Calculated properties

We ran r2SCAN+rVV10 on ordered BaTe0.5Se1.5 [P21] and found that its D_calc is 5.09 g/cm3 and its atomisation energy per atom is 4.08 eV/atom. When Cs2TeSe4 [Cmcm] is calculated with r2SCAN+rVV10, the D_calc is 4.82 g/cm3, the energy relative to competing phases is -14 meV per atom and the atomisation energy per atom is 2.90 eV/atom.